Simulation summary

monoclinic FeNa4O3 (#9), -1% [001] uniaxial strain; PBEsol (remark: doubtful); hole mass (harmonic mean over directions) 2.283 m_e
rhombohedral InO3Sc (#155); LDA; hole mass (harmonic mean over directions) 1.370 m_e
MgHgBr4 (P-4m2); LDA+SOC; hole mass (harmonic mean over directions) 0.898 m_e
ScBN2 (P3m1), on the lattice of AlBN2; r2SCAN; hole mass (harmonic mean over directions) 0.653 m_e
trigonal ClNPbZn (#156), ε_biax = +3% in the (0001) plane, all other strains zero; TASK; hole mass (harmonic mean over directions) 1.694 m_e
LiAgH2 (Pmn21); r2SCAN; hole mass (harmonic mean over directions) 0.407 m_e
CsLuS2O8 (C2/m), +1% biaxial strain in the (100) plane; PBE+D3(BJ) (remark: doubtful); hole mass (harmonic mean over directions) 4.029 m_e
CsBr (Fm-3m), on the lattice of CsCl; PW91 (remark: doubtful); hole mass (harmonic mean over directions) 1.322 m_e
hexagonal magnesium telluride (MgTe) (#186); PBE; hole mass (harmonic mean over directions) 0.456 m_e
rhombohedral NaSe2Yb (#166); PBE (remark: 4f levels left out); hole mass (harmonic mean over directions) 0.394 m_e
Na2TiCl6 (Fm-3m); PBEsol (remark: doubtful); hole mass (harmonic mean over directions) 1.259 m_e
orthorhombic MoSe8W3 (#25); PBE; hole mass (harmonic mean over directions) 0.832 m_e
tetragonal Ba2O6ScTa (#123); PBE (remark: doubtful); hole mass (harmonic mean over directions) 1.596 m_e
Pb2BiTaO6 (Amm2); r2SCAN; hole mass (harmonic mean over directions) 0.649 m_e
tetragonal Br3KSr (#127); r2SCAN (remark: doubtful); hole mass (harmonic mean over directions) 1.506 m_e
monoclinic Cl2Se3 (#14), -1.2% [100] uniaxial strain; PBE+D3(BJ) (remark: doubtful); hole mass (harmonic mean over directions) 1.798 m_e